DFT results

PET-MAD corrected by r2SCAN+U, by classical dynamics predicts that HfTi3O8 in P-4m2 (element: O, temperature: 1200, vacancies: 2) (remark: from simulated cells that differ widely) has a log₁₀ Dtr of O (or upper bound) at 1200 K for a vacancy fraction of 2% on its sublattice (classical MD, DFT-corrected potential) of -7.31 cm²/s, a log₁₀ σ_O (ionic, 1200 K, 2% of O sites vacant, value or upper limit) of -1.06 log₁₀ of S/cm and an Ea for O diffusion (2% O-site vacancies, DFT-corrected MLIP-MD) of 0.73 eV.
PET-MAD corrected by r2SCAN, by classical dynamics gives LuBi3O6 in I-42m (element: O, temperature: 1200, vacancies: 2) a log₁₀ Dtr of O (or upper bound) at 1200 K for a vacancy fraction of 2% on its sublattice (classical MD, DFT-corrected potential) of -5.96 cm²/s and a log₁₀ σ_O (ionic, 1200 K, 2% of O sites vacant, value or upper limit) of -0.53 log₁₀ of S/cm.